SnSi7Ge8 (space group Cm) | GFN1-xTB (tight binding) | hole mass (harmonic mean over directions): 0.177 m_e
Ba2PbTiO6 (space group Pmm2), -3.6% uniaxial strain along [100], other dimensions held | revTPSS (remark: doubtful) | hole mass (harmonic mean over directions): 2.069 m_e
YIn4N5 (space group C2/m) | r²SCAN | hole mass (harmonic mean over directions): 0.510 m_e
CaCo2O4 (space group Pnma), -0.5% uniaxial strain along [100] | PBEsol (remark: doubtful) | hole mass (harmonic mean over directions): 7.546 m_e
MgZn2O3 (space group Cmc21) | LDA | hole mass (harmonic mean over directions): 0.766 m_e
CdI2-type magnesium iodide, +2% biaxial strain in the (0001) plane | PBE+D3(BJ) | hole mass (harmonic mean over directions): 0.605 m_e | energy relative to the unstrained cell: 4.632 meV/atom | mean in-plane stress, positive in tension: 1.091 GPa
Al3SbAs2 (space group Imm2) | LDA (remark: doubtful) | hole mass (harmonic mean over directions): 0.206 m_e
BaCaTi2O6 (space group P4mm), -3% biaxial strain in the (001) plane | PBE | hole mass (harmonic mean over directions): 1.521 m_e | energy relative to the unstrained cell: 8.266 meV/atom | mean in-plane stress, positive in tension: -3.460 GPa
MgZnSi2O6 (space group C2/c) | r²SCAN (remark: doubtful) | hole mass (harmonic mean over directions): 4.766 m_e
TaNbO5 (space group P21/m), -4.5% biaxial strain in the (001) plane | PBE (remark: doubtful) | hole mass (harmonic mean over directions): 1.848 m_e
Sr2In2O5 (space group Ima2), on the lattice of Ba2In2O5 | optB88-vdW (remark: doubtful) | hole mass (harmonic mean over directions): 0.777 m_e
HfSi3O8 (space group P2/m), on the lattice of GeSi3O8 | PBEsol | hole mass (harmonic mean over directions): 1.518 m_e
Ga3AlAs4 (space group P3m1), at 1 GPa | PBE | hole mass (harmonic mean over directions): 0.105 m_e
InGa3O6 (space group R3), +3% biaxial strain in the (0001) plane, other dimensions held | WC | hole mass (harmonic mean over directions): 1.991 m_e
HfSiZr2O8 (space group I-42m) | PBE | hole mass (harmonic mean over directions): 2.148 m_e
Ba2LaNbO6 (space group C2/m), -1.5% biaxial strain in the (010) plane | AM05 | hole mass (harmonic mean over directions): 1.522 m_e
Sc3InGaN5 (space group I4mm) | LDA (remark: doubtful) | hole mass (harmonic mean over directions): 0.474 m_e
GaMgInO4 (space group R3m) | r²SCAN (remark: doubtful) | hole mass (harmonic mean over directions): 2.859 m_e
Pb2LaTaO6 (space group C2/m) | PBE | hole mass (harmonic mean over directions): 0.833 m_e
WMoSe3Te (space group P3m1), -1.5% uniaxial strain along [11-20] | GLLB-SC (remark: doubtful) | hole mass (harmonic mean over directions): 1.310 m_e
Sr2ScTaO6 (space group P4/mmm) | PBE (remark: doubtful) | hole mass (harmonic mean over directions): 1.458 m_e
PbCdTe2 (space group R3m) | PBE+D3(BJ) | hole mass (harmonic mean over directions): 0.387 m_e
scheelite strontium tungstate | WC | hole mass (harmonic mean over directions): 2.458 m_e
WMoS4 (space group R3m), +3% uniaxial strain along [1-100], other dimensions held | PBE+D3(BJ) | hole mass (harmonic mean over directions): 0.622 m_e | energy relative to the unstrained cell: 10.78 meV/atom | uniaxial stress, positive in tension: 6.662 GPa